DFT results

In experiments on PbS (Fm-3m), the smallest direct gap is 0.41 eV (rocksalt, 300 K, direct). At the HSE06 level, galena (PbS) in Fm-3m, No. 225 shows a calculated smallest direct gap of 0.925 eV.
When Ge3N4 (phase not stated) is measured, the formation enthalpy is -65.3 kJ/mol (298 K). At the PET-OMAD-S+D3(BJ) (machine-learned potential) level, beta-Ge3N4 shows a formation energy of -0.27 eV per atom.
According to r2SCAN, I replacing Te (I_{Te}) (next to 3 Hg and 1 Mg) in rhombohedral MgHgSeTe in R3m, No. 160 (1 in 8) has a substitution energy of 0.10 eV.
At the HSE06@PBE level, monoclinic PbSO3 in P2_1/m, No. 11 shows a calculated smallest direct gap of 4.426 eV.
According to PBEsol, monoclinic CdHgTeSe in Pm, No. 6 has a volume of 31.5 Å³ per atom.
According to PET-OMat-S (machine-learned potential), a neutral missing In atom (V_{In}) in trigonal ordered In0.5Ga0.5N in P3m1, No. 156 (36-atom cell, from the pure elements) has a formation energy of 5.81 eV.
At the PBEsol level, the (10-10) surface of PtCrSb2 in P-3m1 (3.6 Å film) shows a mean distance to the nearest neighbour of 2.657 Å, a distance between the film's outermost nuclei of 2.091 Å and a shortest distance between two atoms of 2.635 Å.
According to PBEsol, the (001) surface of HfTi2N3 in Immm (9.2 Å film) has a work function of 3.34 eV.
At the r2SCAN level, a (001) slab of fcc Cu (7.3 Å film) shows a density of states within about 0.2 eV of the Fermi level of 0.306 states/eV per atom.
According to revPBE, the (001) surface of rock-salt LaAs in Fm-3m (9.2 Å film) (remark: doubtful) has a density of states within about 0.2 eV of the Fermi level of 0.055 states/eV per atom.
According to PBE, a (11-20) slab of trigonal NiCuAl3 in P3m1, No. 156 (6.1 Å film) has a density of states within about 0.2 eV of the Fermi level of 0.361 states/eV per atom.
According to r2SCAN, a (110) slab of tetragonal ordered Ti0.5Zr0.5N in P4/mmm, No. 123 (6.6 Å film) has a work function of 2.28 eV.
According to HSEsol, C substituting for N in alpha-LiH2N in I-4 (12.5% C) (remark: doubtful) has a calculated widest gap near the Fermi level of 3.059 eV.
At the PBE level, Y2MgSe4 in Fd-3m shows a longitudinal speed of sound in a polycrystal of 4.234 km/s, a transverse speed of sound in a polycrystal of 2.103 km/s and an elastic Debye temperature of 230.4 K.
At the SevenNet-l3i5 (machine-learned potential) level, the (110) surface of Ni3Sn4 in C2/m (3.9 Å film) shows a surface energy of 0.85 J/m².
At the PBE+D3(BJ) level, the (11-20) surface of CdHgTe2 in R3m (9.2 Å film) shows an electron affinity of 3.84 eV.
At the PBEsol level, a free-standing 2D crystal of HfPt3S3Se5 shows a lattice constant a of 3.642 Å, a lattice constant b of 12.26 Å, a mean distance to the nearest neighbour of 2.448 Å, a height between the outermost atoms of 3.088 Å and a mean distance from Se to its 3 nearest neighbours of 2.535 Å.
At the PBEsol level, the (001) surface of B33 HfNi in Cmcm (6.0 Å film) shows a density of states within about 0.2 eV of the Fermi level of 1.029 states/eV per atom.
According to PBE, the (110) surface of half-Heusler MgPtSb in F-43m (6.7 Å film) has a mean distance to the nearest neighbour of 2.677 Å, a distance between the film's outermost nuclei of 4.667 Å and a shortest distance between two atoms of 2.610 Å.
According to r²SCAN+D4, a neutral missing Ga atom (V_{Ga}) (site 3 of 3) in monoclinic InGa3Al2N6 in Cm, No. 8 (36-atom cell) has a calculated widest gap near the Fermi level of 1.201 eV and a calculated gap between filled and empty levels of 0.072 eV.
As measured, AlAs (F-43m) has an ionisation energy of 6 eV. According to PBEsol, a (10-10) slab of WZ AlAs (6.9 Å film) has an ionization energy of 5.43 eV.
At the PBE+D3(BJ) level, a sheet of Mo3SSe3Te2 in Cm (1 layer) shows a mean distance to the nearest neighbour of 2.526 Å, a height between the outermost atoms of 3.715 Å, a lattice constant a of 3.337 Å and a lattice constant b of 17.25 Å.
According to PBEsol, trigonal InGaAlSb3 in P3m1, No. 156 has a volume of 30.8 Å³ per atom.
According to PBEsol, a (11-20) slab of rhombohedral CuZn in R-3m, No. 166 (3.9 Å film) has a density of states within about 0.2 eV of the Fermi level of 0.447 states/eV per atom.
Experimentally, bulk BP (F-43m) has a band gap of 2.1 eV (indirect). At the HSE06 level, a (110) slab of zinc-blende BP (9.6 Å film) shows a calculated band gap of 1.31 eV.
At the PBE level, cubic Sr2TiSnO6 in Fm-3m, No. 225 (remark: doubtful: it includes the strain energy of another functional's geometry) shows a formation energy of -2.57 eV per atom.
At the rev-vdW-DF2 level, PtPdSi2 in Pmc21 shows a calculated band gap of 0.00 eV.
At the r²SCAN+rVV10 level, a (111) slab of cubic PdRu3 in Pm-3m, No. 221 (13.1 Å film) (remark: doubtful) shows a density of states within about 0.2 eV of the Fermi level of 1.237 states/eV per atom.
At the LDA (VWN) level, a (110) slab of cubic ordered Ta0.5Nb0.5Tc in Fm-3m, No. 225 (6.8 Å film) (remark: doubtful: it includes the strain energy of another functional's geometry) shows a surface energy of 3.29 J/m².
At the PBE level, trigonal In3NPAs in P3m1, No. 156 shows a lattice constant a of 4.060 Å and a lattice constant c of 19.92 Å.
At the PBEsol level, Al replacing Cd (Al_{Cd}) in chalcopyrite CdSnSb2 (under +0.75% of biaxial strain in the (001) plane, 1 in 8) shows a substitution energy of 0.06 eV.
At the LDA level, the (001) surface of FeB-type MnB in Pnma (6.2 Å film) shows a magnetic moment of 0.74 μB per atom.